non-crystalline In–Ga–Zn oxide with [In]:[Ga]:[Zn] = 1:1:4, O atom (neighbours Zn at 1.96 Å (which has 4 O), Zn at 1.98 Å (4 O), Zn at 2.02 Å (4 O), Zn at 2.07 Å (5 O)), pristine, quenched model 4, 1 eV broadening, energies calibrated against the measured ZnO peak; r2SCAN with half a core hole (remark: not checked against measurements; a learned potential made the glass); maximum cross-section σ$_{max}$ of the 1st of 4 O K-edge absorption peaks 1.09 Mb; X-ray absorption cross-section σ at the 2nd of 4 O K-edge peaks 0.94 Mb; O K-edge XANES peak cross-section (peak 3 of 4) 0.82 Mb; oxygen K-edge X-ray absorption cross section at peak 4 of 4 0.48 Mb